1. Na$_{2}$NiO$_{2}$ (space group Immm, no. 71): PBEsol longest distance from Ni to its first shell of neighbours 1.873 Å
2. CoFe$_{3}$Ni$_{8}$ (space group P2/m, no. 10), +1.5% biaxial strain parallel to (010): LDA longest distance from Ni to its first shell of neighbours 2.491 Å, strain normal to the (010) plane -1.751 %
3. ordered PtNiGe$_{0.5}$Si$_{1.5}$ (space group Pm, no. 6), +0.8% biaxial strain parallel to (001): PBEsol longest distance from Ni to its first shell of neighbours 2.913 Å, strain normal to the (001) plane -0.835 %
4. B$_{4}$Co$_{3}$Ni$_{5}$ (space group Amm2, no. 38), pressurized to 4 GPa: PBE longest distance from Ni to its first shell of neighbours 2.696 Å, change in volume -1.498 %
5. Ge$_{2}$NiRu (space group Pmn2$_{1}$, no. 31), -3% biaxial strain parallel to (010): r2SCAN longest distance from Ni to its first shell of neighbours 2.548 Å, strain normal to the (010) plane 3.165 %
6. Pd2NiPtGe4 (space group Pm), -1.5% biaxial strain in the (100) plane: PBEsol longest distance from Ni to its first shell of neighbours 2.515 Å, strain normal to the (100) plane 1.656 %
7. CoGe$_{2}$Ni$_{3}$Si$_{2}$ (space group Pm, no. 6), +0.75% biaxial strain parallel to (001): PBEsol longest distance from Ni to its first shell of neighbours 2.883 Å, strain normal to the (001) plane -0.739 %
8. Fe2Co3PtNi2 (space group Pmmm), -3% biaxial strain in the (001) plane: PBEsol longest distance from Ni to its first shell of neighbours 2.557 Å, strain normal to the (001) plane 3.683 %
9. Al$_{2}$NiZn (space group P2$_{1}$/m, no. 11), +2% biaxial strain parallel to (010): PBE longest distance from Ni to its first shell of neighbours 2.892 Å, strain normal to the (010) plane -1.990 %
10. CoNiF4 (space group P21/c), -0.75% uniaxial strain along [010]: PBEsol longest distance from Ni to its first shell of neighbours 1.999 Å, mean transverse strain 0.317 %
11. Ni4Hg3Sn3 (space group P2/m), +0.75% biaxial strain in the (001) plane: PBE longest distance from Ni to its first shell of neighbours 3.009 Å, strain normal to the (001) plane -0.836 %
12. Cu$_{5}$Ni$_{3}$ (space group P2/m, no. 10), +1.5% biaxial strain parallel to (010): PBE longest distance from Ni to its first shell of neighbours 2.595 Å, strain normal to the (010) plane -1.204 %
13. Mn$_{2}$NNi$_{2}$ (space group Cmmm, no. 65), pressurized to 6 GPa: PBE longest distance from Ni to its first shell of neighbours 1.914 Å, change in volume -3.080 %
14. Al$_{2}$CoNi$_{2}$Ti (space group Amm2, no. 38): r2SCAN longest distance from Ni to its first shell of neighbours 3.080 Å
15. Ni$_{2}$PtSi$_{4}$Ti (space group Pm, no. 6), +1.5% axial strain in the [001] direction: PBEsol longest distance from Ni to its first shell of neighbours 2.448 Å, mean transverse strain -0.691 %
16. orthorhombic nickel monogermanide (space group Pnma, no. 62), +2% biaxial strain parallel to (010): PBE longest distance from Ni to its first shell of neighbours 2.838 Å, strain normal to the (010) plane -2.769 %
17. Ni$_{2}$Pd (space group C2/c, no. 15), -1.6% biaxial strain parallel to (010): PBEsol longest distance from Ni to its first shell of neighbours 2.682 Å, strain normal to the (010) plane 1.519 %
18. Co$_{2}$Fe$_{3}$MnNi$_{2}$ (space group Fmmm, no. 69), +1% biaxial strain parallel to (001): PBE longest distance from Ni to its first shell of neighbours 3.113 Å, strain normal to the (001) plane -0.949 %
19. Co$_{3}$NiSi$_{8}$ (space group C2/m, no. 12), -2.4% axial strain in the [001] direction: PBE longest distance from Ni to its first shell of neighbours 2.353 Å, mean transverse strain 0.795 %
20. FeCoPdNi (space group Pmmm), -1.5% biaxial strain in the (100) plane: PBEsol longest distance from Ni to its first shell of neighbours 2.567 Å, strain normal to the (100) plane 1.788 %
21. TiNiGe (space group Pnma), +2.4% biaxial strain in the (010) plane: PBEsol longest distance from Ni to its first shell of neighbours 3.056 Å, strain normal to the (010) plane -2.450 %
22. ordered NiGe$_{0.5}$Si$_{0.5}$ (space group Pmm2, no. 25), +2% biaxial strain parallel to (001): PBEsol longest distance from Ni to its first shell of neighbours 2.724 Å, strain normal to the (001) plane -1.365 %
23. AuNi$_{5}$Sn$_{2}$ (space group Amm2, no. 38), -3% axial strain in the [010] direction: PBEsol (remark: doubtful) longest distance from Ni to its first shell of neighbours 2.761 Å
24. IrPtNi2Si4 (space group Pm), -2.4% biaxial strain in the (100) plane: PBEsol longest distance from Ni to its first shell of neighbours 2.791 Å, strain normal to the (100) plane 2.409 %